Simulation summary

Compound & System & Theory & d(O–Ga) at the TS (bond formed) [angstrom] & d(H–As) at the TS (bond formed) [angstrom] & R(O-H) in the transition-state geometry, bond broken [angstrom] & Lower bound on the magnitude of the imaginary frequency at the transition state [1/cm] \\
\hline
clean GaAs (110) facet & reaction H2O(g) → OH* + H* (dissociative adsorption; OH goes to the Ga atom and H to the As atom) at two bonded surface atoms (bare Ga and bare As), 1.35 nm² supercell & r²SCAN+rVV10 & 1.88 & 1.69 & 1.47 & 751 \\